HSE06 gives a substitutional P impurity at the O site (PO) in non-crystalline Ta2O5 (remark: this method missed its lab check; a learned potential made the glass; only 2 of 6 sites gave a value) a standard deviation over sites of the vertical level above valence band (charge +1 to 0) of 0.10 eV.

HSE06 gives interstitial B in amorphous Zr2Al2O7 (remark: this method missed its lab check; a learned potential made the glass) a standard deviation over sites of the vertical level above valence band (charge +1 to +2) of 0.38 eV.

HSE06 predicts that a substitutional Y impurity at the In site (YIn) in non-crystalline InGaZnO4 (remark: this method missed its lab check; a learned potential made the glass) has a standard deviation over sites of the vertical level above valence band (charge +1 to 0) of 0.38 eV.

HSE06 gives a substitutional Ni impurity at the Al site (NiAl) in non-crystalline Al2O3 (remark: this method missed its lab check; a learned potential made the glass) a standard deviation over sites of the vertical level above valence band (charge +1 to 0) of 0.42 eV, a standard deviation over sites of the vertical level above valence band (charge 0 to -1) of 0.44 eV, a standard deviation over sites of the vertical level above valence band (charge -1 to 0) of 0.28 eV and a standard deviation over sites of the vertical level above valence band (charge -2 to -1) of 0.70 eV.

HSE06 predicts that a substitutional Ni impurity at the Al site (NiAl) in non-crystalline Al2HfO5 (remark: this method missed its lab check; a learned potential made the glass) has a standard deviation over sites of the vertical level above valence band (charge +1 to 0) of 0.43 eV, a standard deviation over sites of the vertical level above valence band (charge 0 to -1) of 0.26 eV, a standard deviation over sites of the vertical level above valence band (charge -1 to 0) of 0.32 eV and a standard deviation over sites of the vertical level above valence band (charge -2 to -1) of 0.47 eV.

HSE06 gives N at an interstitial site (N_i) in non-crystalline HfO2 (remark: this method missed its lab check; a learned potential made the glass; only 2 of 6 sites gave a value) a standard deviation over sites of the vertical level above valence band (charge +1 to 0) of 0.17 eV.

HSE06 predicts that V on In's site in amorphous In2O3 (remark: this method missed its lab check; a learned potential made the glass) has a standard deviation over sites of the vertical level above valence band (charge +1 to +2) of 0.29 eV and a standard deviation over sites of the vertical level above valence band (charge 0 to +1) of 0.31 eV.

HSE06 predicts that Sc on Si's site in amorphous Si3N4 (remark: this method missed its lab check in oxides; a learned potential made the glass; only 3 of 6 sites gave a value) has a standard deviation over sites of the vertical level above valence band (charge 0 to -1) of 0.62 eV.

HSE06 gives Ru at an interstitial site (Ru_i) in non-crystalline HfSiO4 (remark: this method missed its lab check; a learned potential made the glass; often inside a band) a standard deviation over sites of the vertical level above valence band (charge +2 to +3) of 0.68 eV.

HSE06 predicts that a substitutional Se impurity at the Si site (SeSi) in non-crystalline Hf2Si2N2O5 (remark: this method missed its lab check in oxides; a learned potential made the glass; only 3 of 6 sites gave a value) has a standard deviation over sites of the vertical level above valence band (charge 0 to -1) of 0.17 eV.

HSE06 gives electrons trapped by the film itself in non-crystalline La2Si2O7 (remark: this method missed its lab check; a learned potential made the glass; often inside a band) a standard deviation over sites of the vertical level above valence band (charge -1 to -2) of 0.12 eV.

HSE06 gives a native O interstitial (O_i) in non-crystalline Si2N2O (remark: this method missed its lab check in oxides; a learned potential made the glass) a standard deviation over sites of the vertical level above valence band (charge -1 to -2) of 0.40 eV.